gadolinium yttrium phosphide GdYP2 [R-3m], +2.4% isotropic strain within the (0001) plane / DFT (PBEsol) / density of states within about 0.2 eV of the Fermi energy: 0.115 states/eV per atom / spin polarization near the Fermi level: 19.04 % / maximum site-projected spin moment: 6.791 μB / energy relative to the unstrained structure: 12.00 meV per atom / mean in-plane normal stress in the tension-positive convention: 3.578 GPa
copper germanide Cu3Ge [I4/mmm] / DFT (PBEsol) / density of states within about 0.2 eV of the Fermi energy: 0.267 states/eV per atom / Fermi-surface average of v_F: 8.336 10⁵ m/s
La-Fe-Ir-Sn compound La2FeIr4Sn3 [P-4m2] / DFT (r2SCAN) / density of states within about 0.2 eV of the Fermi energy: 0.727 states/eV per atom / spin polarization near the Fermi level: -34.04 % / isotropic shear modulus μ (Hill approximation): 35.33 GPa / VRH Young's modulus: 97.67 GPa / stiffness matrix element C11: 172.3 GPa / stiffness matrix element C12: 115.8 GPa
AgCu2Al4 [R-3m], at 6 GPa / DFT (PBEsol) / density of states within about 0.2 eV of the Fermi energy: 0.277 states/eV per atom
magnesium zirconium ruthenium germanide Mg2ZrRu4Ge [P4/mmm] / AM05 / density of states within about 0.2 eV of the Fermi energy: 0.975 states/eV per atom
Au-Ag-In compound Au4Ag2In3 [C2/m] / HSEsol+SOC / density of states within about 0.2 eV of the Fermi energy: 0.252 states/eV per atom
V2FeGa [Ama2] / WC / density of states within about 0.2 eV of the Fermi energy: 0.647 states/eV per atom
W2Co2NiRh [C2], +1.6% biaxial strain in the (001) plane, other dimensions held / optB88-vdW / density of states within about 0.2 eV of the Fermi energy: 1.058 states/eV per atom
Ca-In-Cd compound Ca2In6Cd [P-3m1], using the Sr2In6Cd cell parameters / DFT (r2SCAN) / density of states within about 0.2 eV of the Fermi energy: 0.395 states/eV per atom
Rh-Co-Al compound Rh2CoAl3 [Cmmm] / DFT-LDA / density of states within about 0.2 eV of the Fermi energy: 0.372 states/eV per atom
cadmium molybdenum nitride CdMoN2 [P63mc], uniaxially strained by -0.5% along [0001] / DFT (r2SCAN) / density of states within about 0.2 eV of the Fermi energy: 0.137 states/eV per atom / energy relative to the unstrained structure: 0.376 meV per atom / axial stress under uniaxial loading (tensile positive): -2.011 GPa
BaGaO3 [Pm-3m] / r2SCAN-L / density of states within about 0.2 eV of the Fermi energy: 1.154 states/eV per atom
TiWCo3 [Cc] / hybrid DFT (HSE06) / density of states within about 0.2 eV of the Fermi energy: 0.549 states/eV per atom
manganese ruthenium gallium nitride Mn2RuGaN [P4/mmm] / rSCAN / density of states within about 0.2 eV of the Fermi energy: 0.658 states/eV per atom / spin polarization near the Fermi level: -26.18 % / maximum site-projected spin moment: 2.532 μB
tungsten ruthenium cobalt silicide WRu3CoSi5 [P4mm], ε_biax = +2.4% in the (001) plane, all other strains zero / DFT (r2SCAN) / density of states within about 0.2 eV of the Fermi energy: 0.463 states/eV per atom / energy relative to the unstrained structure: 24.11 meV per atom / mean in-plane normal stress in the tension-positive convention: 12.61 GPa
Nb-Mn-Mg compound Nb6MnMg [Pm-3], using the Nb6MnAl cell parameters / LAK (remark: doubtful) / density of states within about 0.2 eV of the Fermi energy: 0.552 states/eV per atom
Mn-Pt compound Mn3Pt7 [C2/m] / DFT (PBEsol) / density of states within about 0.2 eV of the Fermi energy: 0.862 states/eV per atom / spin polarization near the Fermi level: 35.80 % / maximum site-projected spin moment: 3.704 μB
Mn2Fe3Co2 [Cm], +1.8% shear strain between [010] and [001] / DFT (r2SCAN) / density of states within about 0.2 eV of the Fermi energy: 0.547 states/eV per atom / spin polarization near the Fermi level: -48.25 % / maximum site-projected spin moment: 3.516 μB
europium strontium titanium oxide EuSrTi2O6 [I-42m], pressure: 4 GPa / PBEsol+SOC / density of states within about 0.2 eV of the Fermi energy: 0.811 states/eV per atom / maximum site-projected spin moment: 6.377 μB / maximum on-site orbital magnetic moment (absolute value): 0.560 μB
zinc palladium boride Zn2Pd6B [Fm-3m] / hybrid DFT (HSE06) / density of states within about 0.2 eV of the Fermi energy: 0.193 states/eV per atom
Hf2TiWAlN5 [Imm2], uniaxially strained by -2% along [010] / WC / density of states within about 0.2 eV of the Fermi energy: 0.367 states/eV per atom
SbSe2 [P-3m1] / r2SCAN+D3(BJ) / density of states within about 0.2 eV of the Fermi energy: 0.532 states/eV per atom / Fermi-surface average of v_F: 4.749 10⁵ m/s / energy per atom referenced to the C2/m structure: 56.06 meV per atom
zirconium gallium boride Zr2GaB [R-3m], -0.5% isotropic strain within the (11-20) plane / MS0 / density of states within about 0.2 eV of the Fermi energy: 0.432 states/eV per atom / Fermi-surface average of v_F: 5.041 10⁵ m/s
CoPtNi3Al3 [P4mm] / MS-PBEl / density of states within about 0.2 eV of the Fermi energy: 0.581 states/eV per atom
Co2Pt4AuCu [P4mm] / OFR2 / density of states within about 0.2 eV of the Fermi energy: 0.826 states/eV per atom / spin polarization near the Fermi level: -46.48 % / maximum site-projected spin moment: 1.982 μB
gold silver antimonide Au2Ag6Sb [Immm] / BEEF-vdW (remark: doubtful) / density of states within about 0.2 eV of the Fermi energy: 0.276 states/eV per atom
tin bismuth arsenide Sn6BiAs [R3m] / r2SCAN+rVV10 / density of states within about 0.2 eV of the Fermi energy: 0.407 states/eV per atom
ordered LuTe0.5S0.5 [R3m] / optB88-vdW / density of states within about 0.2 eV of the Fermi energy: 0.170 states/eV per atom / Fermi-surface average of v_F: 3.400 10⁵ m/s / isotropic shear modulus μ (Hill approximation): 47.68 GPa / VRH Young's modulus: 120.2 GPa / energy per atom referenced to the R-3m structure: -24.64 meV per atom / ν_H: 0.260
platinum nickel germanide PtNi3Ge4 [Pm], +4.5% strain along [010], no Poisson relaxation / DFT (PBEsol) / density of states within about 0.2 eV of the Fermi energy: 0.346 states/eV per atom / energy relative to the unstrained structure: 16.93 meV per atom / axial stress under uniaxial loading (tensile positive): 8.424 GPa
ruthenium iridium oxide Ru2IrO6 [P-3m1], +0.8% isotropic strain within the (0001) plane / DFT (PBEsol) / density of states within about 0.2 eV of the Fermi energy: 0.352 states/eV per atom / energy relative to the unstrained structure: 1.478 meV per atom / mean in-plane normal stress in the tension-positive convention: 3.451 GPa
cobalt ruthenium antimonide CoRu2Sb [Fm-3m], +2% isotropic strain within the (111) plane / DFT (PBEsol) / density of states within about 0.2 eV of the Fermi energy: 1.053 states/eV per atom / Fermi-surface average of v_F: 2.108 10⁵ m/s / spin polarization near the Fermi level: -42.40 % / maximum site-projected spin moment: 1.813 μB / MAE per atom (> 0 for easy axis): -0.030 meV per atom / magneto-crystalline anisotropy energy (MAE) per volume (positive values favour an easy axis): -0.329 MJ/m³
lead tin sulfide PbSnS3 [Pm-3m], pressure: 12 GPa / DFT (PBEsol) / density of states within about 0.2 eV of the Fermi energy: 0.257 states/eV per atom / isotropic shear modulus μ (Hill approximation): 45.84 GPa / VRH Young's modulus: 121.4 GPa / stiffness matrix element C11: 222.5 GPa / stiffness matrix element C12: 61.80 GPa / stiffness matrix element C44: 30.91 GPa